DFT results

When N$_6$PTaZn$_4$ (No. 8) is calculated with GGA-PBEsol, the hole effective mass (harmonic mean over directions) is 1.054 mₑ, the Voigt–Reuss–Hill shear modulus is 72.57 GPa, the Hill-averaged Young's modulus is 190.5 GPa, the polycrystalline Poisson's ratio ν (Hill average) is 0.313 and the longitudinal acoustic velocity (polycrystalline average) is 6.269 km s⁻¹.

We ran optB88-vdW on BiGaGe$_2$Te$_5$ (No. 8) and found that its hole effective mass (harmonic mean over directions) is 0.305 mₑ.

We ran GGA-PBEsol on GaCu2BSe4 (#82) and found that its hole effective mass (harmonic mean over directions) is 0.369 mₑ, its Voigt–Reuss–Hill shear modulus is 38.94 GPa, its Hill-averaged Young's modulus is 101.2 GPa, its C11 is 118.5 GPa, its C12 is 65.35 GPa and its C13 is 67.27 GPa.

When InN$_3$ScY (No. 156) is calculated with LAK (remark: doubtful), the hole effective mass (harmonic mean over directions) is 0.454 mₑ.

When In$_2$MgSe$_2$Te$_2$ (No. 1) is calculated with r²SCAN, the hole effective mass (harmonic mean over directions) is 0.363 mₑ.

We ran PBEsol+D3(BJ) on SrH2PbO2BrCl (Cm) (remark: doubtful) and found that its hole effective mass (harmonic mean over directions) is 2.190 mₑ.

When PbSn$_5$Te$_6$ (No. 12) is calculated with HSE (remark: doubtful), the hole effective mass (harmonic mean over directions) is 0.049 mₑ.

We ran HISS on AuCuGa$_2$Se$_2$Te$_2$ (No. 5) and found that its hole effective mass (harmonic mean over directions) is 0.223 mₑ and its excess enthalpy over a mechanical mixture of I$\bar{4}$2m AuCuGa$_2$Te$_4$ and I$\bar{4}$2m AuCuGa$_2$Se$_4$ is 11.95 meV/atom.

We ran DFT-LDA on CdO$_{16}$W$_4$Zn$_3$ (No. 3) (remark: doubtful) and found that its hole effective mass (harmonic mean over directions) is 1.127 mₑ.

When LiAsCO (Cmcm) is calculated with DFT-LDA, the hole effective mass (harmonic mean over directions) is 0.645 mₑ.

We ran r²SCAN on Na2WO2F4 (C2/m) (remark: doubtful) and found that its hole effective mass (harmonic mean over directions) is 2.926 mₑ.

When AuRbS$_2$Zn (No. 67) is calculated with vdW-DF-C09 (remark: doubtful), the hole effective mass (harmonic mean over directions) is 0.405 mₑ.

When Cd$_4$S$_2$Se$_3$Zn (No. 160) is calculated with r²SCAN+D3(BJ)-ATM, the hole effective mass (harmonic mean over directions) is 0.315 mₑ.

When Ga3Al4As7 (R3m) is calculated with GGA-PBEsol, the hole effective mass (harmonic mean over directions) is 0.170 mₑ, the Voigt–Reuss–Hill shear modulus is 41.04 GPa, the Hill-averaged Young's modulus is 103.2 GPa, the C11 is 133.5 GPa and the C12 is 43.88 GPa.

We ran GGA-PBEsol on In2Ga3BP6 (Pmm2) (remark: doubtful: the gap is so narrow that the bands may be inverted) and found that its hole effective mass (harmonic mean over directions) is 0.216 mₑ.

We ran HLE16 on Sr4SSe3 (P4/mmm) and found that its hole effective mass (harmonic mean over directions) is 0.685 mₑ.